DFT results

[r²SCAN+rVV10 shifted to the HSE06 gap] Li₂Ba₂AsP (No. 187): index of refraction at 589 nm for light polarized perpendicular to the c-axis = 3.46, refractive index n in the crystallographic c direction at λ = 589 nm = 3.49
[r²SCAN+rVV10 shifted to the HSE06 gap] FeZr₆Cl₁₄ (No. 64): RI at 589 nm (along a) = 2.59, RI at 589 nm (along b) = 2.52, refractive index n in the crystallographic c direction at λ = 589 nm = 2.57